First-principles data

crystal, case, method, remark, Marcus capture barrier (electron capture at charge +1) [eV]
monoclinic hafnium dioxide, "Os incorporated on the Hf sublattice (OsHf), N↑ − N↓ equivalent to 3 μB at q = +1 and 2 μB at q = 0", DD-r²SCAN, "such barriers missed their lab check, and real ones can be far lower", 1.96